At the LAK level, CoMnAs$_2$ (space group Pmn2$_1$) (at 4 GPa) shows a DOS within ~0.2 eV of E$_F$ of 0.320 states/eV per atom, a spin polarization near E$_F$ of 49.29 % and a maximum atom-resolved spin moment of 3.184 μB.
According to optB88-vdW, ordered Hf$_{0.5}$Zr$_{0.5}$Cl$_4$ (space group P2) ((001)-plane biaxial strain: +1.5%) has a calculated energy band gap of 3.42 eV.
According to PBE, ScYAl$_2$N$_4$ (space group Pm) has a ΔE$_f$ of -1.41 eV per atom.
According to r2SCAN, CaCd$_2$As$_2$ (space group P$\bar{3}$m1) has a direction-averaged hole mass m$_h$ (harmonic mean) of 0.140 m0.
At the MS2 level, a nanosheet of HfS$_2$ (both in-plane lattice constants changed by +2.25%) (remark: without LO-TO splitting) shows a highest phonon wavenumber at q = 0 (without LO–TO splitting) of 317 cm-1.
According to PBE, CuZnInSb$_2$ (space group Pmmm) (at 1.5 GPa) has a d$_{max}$ from In to its first coordination shell of 3.110 angstrom and a dilatation ΔV/V of -2.636 %.
At the GFN1-xTB (tight binding) level, TiO$_2$ (space group P3$_2$21) shows an electron effective mass of 2.01 m0. Experimentally, TiO2 (anatase, I41/amd) has an electron mass of 1 m_e (smallest effective mass, slightly oxygen-deficient).
According to SevenNet-0 (machine-learned potential), Cr$_2$VAs$_2$I$_2$ (space group C2/m) ((001)-plane biaxial strain: -1%) has a strain energy of 1.326 meV/atom and a mean in-plane stress σ$_∥$ (positive = tensile) of -0.993 GPa.
At the PBE level, YScInN3 (space group P3m1) (-3% biaxial strain in the (0001) plane) shows a static ε$_r$ of 43.5.
At the PET-MAD-S 1.6 (machine-learned potential) level, ordered Hf$_{0.5}$Zr$_{0.5}$O$_2$ (space group P2$_1$/m) ((010)-plane biaxial strain: -1%) shows a volume of 11.1 Å^3/atom.
According to PBEsol, BaMn$_2$As$_2$ (space group I4/mmm) ((001)-plane biaxial strain: -0.5%) has a volume of 20.8 Å^3/atom.
According to PBE+D3(BJ), Sn$_5$O$_6$ (space group P2$_1$/c) (ε_[001] = +1%, uniaxial) has a strain energy of 0.320 meV/atom and a uniaxial stress σ (positive in tension) of 0.679 GPa.
According to revPBE, HgTiN$_2$ (space group P6$_3$/mmc) has a calculated energy band gap of 0.00 eV.
According to PBE, InGaAl2O6 (space group R3) (remark: without LO-TO splitting) has a highest phonon wavenumber at q = 0 (without LO–TO splitting) of 665 cm-1.
At the LDA level, MgCuPCl (space group Pmm2) (at 3 GPa) shows a DOS within ~0.2 eV of E$_F$ of 0.218 states/eV per atom and a mean magnitude of the group velocity on the Fermi surface of 5.176 10⁵ m/s.
At the LDA level, ordered Sc$_{0.75}$Al$_{0.25}$N (space group Cmmm) (ε_[001] = +2%, uniaxial) shows an a-axis lattice constant of 6.117 angstrom, a unit cell dimension b of 8.677 angstrom, a lattice constant c of 3.137 angstrom, a theoretical density of 4.346 g/cm^3, a nearest-neighbor distance averaged over all atoms of 2.152 angstrom and a smallest first-neighbour distance of scandium of 2.170 angstrom.
According to PBEsol, Y$_2$ScInN$_4$ (space group I4/mmm) (remark: without LO-TO splitting) has a highest phonon wavenumber at q = 0 (without LO–TO splitting) of 521 cm-1.
At the PBEsol level, ordered CdSe$_{0.5}$Te$_{0.5}$ (space group P$\bar{3}$m1) shows a DOS within ~0.4 eV of E$_F$ of 0.261 states/eV per atom.
According to PBE, PbCaTi$_2$O$_6$ (space group I$\bar{4}$2m) (remark: doubtful: it includes the strain energy of another functional's geometry) has a ΔE$_f$ of -2.66 eV per atom.
According to Stillinger-Weber (force field), ordered Hg$_{0.5}$Zn$_{0.5}$Te (space group P6$_3$mc) has a G$_H$ of 17.08 GPa, a Young's modulus (Voigt–Reuss–Hill average) of 45.81 GPa, a C$_{11}$ of 77.63 GPa, a C$_{12}$ of 38.72 GPa, a C$_{13}$ of 32.90 GPa and a C$_{33}$ of 69.34 GPa.
At the PBE level, In$_2$B$_5$AlN$_8$ (space group P3m1) shows a theoretical density of 5.027 g/cm^3, a nearest-neighbor distance averaged over all atoms of 1.650 angstrom, an a-axis lattice constant of 2.863 angstrom, a lattice constant c of 19.67 angstrom and a mean B-site bond distance (CN = 4) of 1.683 angstrom.
According to PBEsol, InY2AlN4 (space group P3m1) (+0.5% biaxial strain in the (0001) plane) has an electron effective mass of 0.16 m0.
According to LDA, PbBi$_2$SnO$_6$ (space group R3) ((10$\bar{1}$0)-plane biaxial strain: +2%) has a direction-averaged hole mass m$_h$ (harmonic mean) of 1.360 m0, a strain energy of 1.000 meV/atom and a mean in-plane stress σ$_∥$ (positive = tensile) of 0.695 GPa.
According to r2SCAN, TiAl2 (space group Cmmm) has a DOS within ~0.2 eV of E$_F$ of 0.392 states/eV per atom.
At the GFN1-xTB (tight binding) level, MoSSe (space group P6$_3$mc) (remark: doubtful: it relaxed to a cell whose proportions differ from the given one's by over 8%) shows a G$_H$ of 22.58 GPa, a Young's modulus (Voigt–Reuss–Hill average) of 58.78 GPa, a C$_{11}$ of 137.3 GPa, a C$_{12}$ of 34.77 GPa and a C$_{13}$ of 10.26 GPa.
According to PBEsol, ordered In$_{0.5}$Ga$_{0.5}$Sb (space group P3m1) (-3% biaxial (10$\bar{1}$0) strain at constant perpendicular cell length) (remark: without LO-TO splitting) has a highest phonon wavenumber at q = 0 (without LO–TO splitting) of 220 cm-1.
At the HSE06 level, SiGeC2 (space group P-6m2) (-1.5% biaxial strain in the (10-10) plane) (remark: doubtful: it includes the strain energy of another functional's geometry) shows a strain energy of 4.512 meV/atom.
At the r2SCAN level, a nanosheet of Sn$_2$ZrPtS$_4$Se$_4$ (uniaxial strain of +3% in the sheet plane, transverse to the shortest primitive vector) shows a strain energy of 7.594 meV/atom and a 2D uniaxial stress σ (positive in tension) of 2.013 N/m.
According to PBEsol, InAlPAs (space group Pmm2) ((001)-plane biaxial strain: -4.5%) has a lowest ω$_{opt}$(Γ) (< 0 if imaginary) of 68.04 cm-1.
At the HSE06+D3(BJ) level, GeSi$_2$O$_6$ (space group C222) (ε_[100] = +2%, uniaxial) shows a calculated lowest direct bandgap of 6.253 eV.
According to LDA, La2ScAlO6 (space group C2/m) has a calculated lowest direct bandgap of 4.058 eV.
According to PET-OMat-S (machine-learned potential), Ta$_2$InSnS$_4$ (space group P$\bar{6}$m2) (+1.5% [0001] uniaxial strain, lateral dimensions fixed) has a strain energy of 1.790 meV/atom and a uniaxial stress σ (positive in tension) of 1.690 GPa.